Calculated properties

When Zn2AlO2N (space group Cmc21) is calculated with r2SCAN shifted to the HSE06 gap, the refractive index na at 589 nm is 2.00, the nb(589 nm) is 1.99 and the RI at 589 nm (along c) is 2.01.
When monoclinic Ac2 K3 O6 Tl1 (space group C2/m, no. 12) is calculated with r2SCAN shifted to the HSE06 gap, the refractive index at 589 nm normal to the ab plane is 1.92, the refractive index na at 589 nm is 2.04 and the nb(589 nm) is 2.05.
We ran r2SCAN+rVV10 shifted to the HSE06 gap on triclinic C9H8Cl3NO2 (space group P-1, no. 2) and found that its n(589 nm) at 12° from the b axis is 1.58, its refractive index at 589 nm in a direction 45° from the a axis is 1.87 and its refractive index n for 589 nm light polarised at 23° to the c axis is 1.98.
We ran r2SCAN+rVV10 shifted to the HSE06 gap on monoclinic C40H26K2O8 (space group C2/c, no. 15) and found that its nb(589 nm) is 1.70, its refractive index n for 589 nm light polarised at 22° to the c axis is 1.91 and its refractive index at 589 nm in a direction 14° from the a axis is 2.60.
We ran r2SCAN+rVV10 shifted to the HSE06 gap on PtO2 (space group R-3m) and found that its ordinary index no at 589 nm (E ⊥ c) is 2.76 and its RI at 589 nm (along c) is 2.08.
We ran r2SCAN shifted to the HSE06 gap on monoclinic F5 Mg1 Sb1 (space group P2_1/c, no. 14) and found that its refractive index at 589 nm normal to the ab plane is 1.59, its nb(589 nm) is 1.62 and its refractive index na at 589 nm is 1.63.
We ran r2SCAN+rVV10 shifted to the HSE06 gap on monoclinic Rb1 S6 Tl3 U2 (space group C2/m, no. 12) and found that its refractive index n for 589 nm light polarised at 13° to the c axis is 2.57, its refractive index at 589 nm in a direction 25° from the a axis is 2.71 and its nb(589 nm) is 2.71.
We ran r2SCAN shifted to the HSE06 gap + SOC on orthorhombic Bi1 In1 Se5 Sn2 (space group Cmc2_1, no. 36) and found that its refractive index na at 589 nm is 4.84, its nb(589 nm) is 4.34 and its RI at 589 nm (along c) is 4.67.
When FeHfTaO6 (space group P42nm) is calculated with r2SCAN+U shifted to the HSE06 gap, the ordinary index no at 589 nm (E ⊥ c) is 2.20 and the RI at 589 nm (along c) is 2.31.
When triclinic As2 Ba1 F12 (space group P-1, no. 2) is calculated with r2SCAN+rVV10 shifted to the HSE06 gap, the n(589 nm) at 53° from the b axis is 1.47, the refractive index at 589 nm in a direction 35° from the a axis is 1.48 and the refractive index n for 589 nm light polarised at 42° to the c axis is 1.49.
When orthorhombic Cs4 O3 S4 V2 (space group Pnma, no. 62) is calculated with r2SCAN+rVV10 shifted to the HSE06 gap, the refractive index na at 589 nm is 2.18, the nb(589 nm) is 2.01 and the RI at 589 nm (along c) is 2.37.
When double perovskite Sr2CaIrO6 is calculated with r2SCAN shifted to the HSE06 gap, the refractive index at 589 nm in a direction 16° from the a axis is 2.64, the nb(589 nm) is 2.69 and the refractive index n for 589 nm light polarised at 19° to the c axis is 2.88.
We ran r2SCAN+U shifted to the HSE06 gap on tetragonal Fe2 La1 O8 Pa1 (space group I-4m2, no. 119) and found that its ordinary index no at 589 nm (E ⊥ c) is 2.55 and its RI at 589 nm (along c) is 2.84.
When Cd5TeS4 (space group I-4m2) is calculated with r2SCAN+rVV10 shifted to the HSE06 gap, the ordinary index no at 589 nm (E ⊥ c) is 2.54 and the RI at 589 nm (along c) is 2.68.
When monoclinic Cs1 K1 S2 Si1 Te1 (space group C2/m, no. 12) is calculated with r2SCAN+rVV10 shifted to the HSE06 gap, the nb(589 nm) is 1.97, the refractive index along a* (λ = 589 nm) is 2.10 and the RI at 589 nm (along c) is 2.24.
When CoRe2O8·4H2O (space group P-1) is calculated with r2SCAN+U+rVV10 shifted to the HSE06 gap, the n(589 nm) at 35° from the b axis is 1.84, the refractive index n for 589 nm light polarised at 51° to the c axis is 1.88 and the refractive index at 589 nm in another direction 51° from the c axis is 1.90.